Re3Cl8F (P1) (close pair) was studied in r2SCAN+rVV10, where its shortest F–F distance equals 2.751 angstrom.